Simulation summary

[transition-state theory on HSE06-D3(BJ)//r2SCAN+rVV10] a-Al2O3 with a surface OH coverage of 7.2 per nm², bis(cyclopentadienyl)dihydridomolybdenum adsorbed on a full inhibitor layer of acetylacetone (enol) (bound by Hacac + OH* → C5H7O2* + H2O; 3.6 per nm²), less one molecule per cell,, surface cell area 1.11 nm², p = 10 Pa (remark: not checked against measurements; one patch of a glass that a learned potential made; the slab has a lower form; with estimated vibrations): base-10 logarithm of the equilibrium fractional coverage of the intact adsorbate at 250 °C, without reactions = -7.2
[rev-vdW-DF2] the reaction Co(CH2CHCH)(CO)3* → Co(CO)3* + CH2CHCH* on Si-terminated CoSi2(111) (remark: this method missed its lab check; further bonds break past the saddle): reaction barrier measured from the adsorbed reactant = 0.37 eV
[PBE0-D3(BJ)] gas-phase reaction YFCl2 → YCl2 + F: d_reactant(Y-F), leaving ligand = 1.962 angstrom, total bond order to the leaving ligand (Wiberg-Mayer analysis) = 0.81, relaxed force constant of the cleaved bond, before cleavage = 327 N/m, net charge on the dissociating ligand in the undissociated reactant from Bader analysis = -0.75 e, electronic dissociation energy to unrelaxed fragments = 649 kJ/mol
[rev-vdW-DF2//r2SCAN+rVV10] clean Si(001)-(2×1) surface, reaction GeH4(g) → GeH3* + H* (dissociative adsorption) at neighbouring atoms of two dimers in one row (bare Si and bare Si), surface cell area 2.36 nm² (remark: not checked against measurements; other bonds change too; the product isn't quite the equation's): E_rxn (product vs. separated reactants) = -1.62 eV